First-principles data

Formula; Space group; System; Theory; Remark; Result
α-quartz SiO2; P3221, #154; K_i–Mg_Si, charge 0, spin 1/2, about C1 symmetry, nucleus: K with 9 O at 2.43 to 3.07 Å and 1 Mg at 2.78 Å, part of the defect, 4.28 Å from the atom with the most spin; HSE06; HSE06, which gave the structure, may spread the hole too far; "quadrupole coupling eQVzz/h of ³⁹K -3.07 MHz; field-gradient asymmetry η 0.34; net spin on the atom (in its Voronoi cell) 0.005 electrons; net p spin on the atom (in its PAW sphere) 0.003 electrons; net d spin on the atom (in its PAW sphere) 0.001 electrons"
beta-Ga2O3; C2/m; K on Ga's site, charge +2, spin 2, on the Ga site with 4 O at a mean 1.84 Å, about C1 symmetry, nucleus: K with 5 O at 2.23 to 3.12 Å, part of the defect, 2.23 Å from the atom with the most spin; DD-PBE0 on HSE06 geometries; "a lower, rearranged state exists; the ground state is unsure"; "quadrupole coupling eQVzz/h of ³⁹K 3.91 MHz; net spin on the atom (in its Voronoi cell) 0.078 electrons"